Nd on Sr's site in SrSnO3 (Cmcm) was studied in HSE06 (remark: 4f levels left out), where its (0/+) charge transition level above the VBM equals 4.09 eV and its (0/+) charge transition level below the CBM equals 0.03 eV.

Within HSE06, the Ba3GeO5(101) surface (P4/ncc, tetragonal) (terminated by a half layer of O over O, O, Ba2O, O, Ba2Ge2, O, Ba2O, O, O, 2 O and O, from the bulk band edges) is found to have a VBM depth below vacuum of 5.10 eV.

Interstitial Zr in Y4Zr3O12 (P-1) was studied in r2SCAN with HSE06 band edges, where its PL band width W(300 K) for hole capture by the +3 state equals 0.63 eV.

Within r2SCAN with HSE06 band edges, interstitial H in CaBi4O9 (P2/c, monoclinic) (equilibrated with the crystal's decomposition phases) (remark: further charges may be stable) is found to have a ΔEf(q = +1) with the Fermi energy at the VBM of -0.98 eV and a ΔEf(q = -1) with the Fermi energy at the VBM of 1.90 eV.

Within r2SCAN with HSE06 band edges, Ge vacancy in rutile GeO2 (P42/mnm) (remark: further charges may be stable) is found to have a PL band width W(300 K) for electron capture by the -1 state of 0.45 eV.

A native Sc interstitial in Sc2SeS2 (Immm, orthorhombic) was studied in r2SCAN with HSE06 band edges (remark: further charges may be stable), where its zero-phonon transition energy for hole capture by the q = +2 defect equals 1.59 eV, its E_rel (h⁺ capture at q = +2) equals 0.30 eV, its average phonon energy for hole capture in charge state +2 equals 31 meV, its lower-bound estimate of the Huang–Rhys parameter S for hole trapping in charge state +2 equals 9.5, its classical barrier for nonradiative hole capture in charge state +2 equals 1.41 eV and its luminescence band maximum for radiative capture of a hole by the defect with charge +2 equals 1.29 eV.

The (001) surface of CrTaF6 (I4/mmm) (ending in F over CrTaF4, from the bulk band edges) was studied in HSE06, where its VBM depth below vacuum equals 4.98 eV.

Within r2SCAN, the EuAl2Ge2(10-10) surface (P-3m1, trigonal) (terminated by a half layer of Eu over AlGe) is found to have a magnetization integrated within the sphere around each topmost Eu atom of 6.91 Bohr magnetons.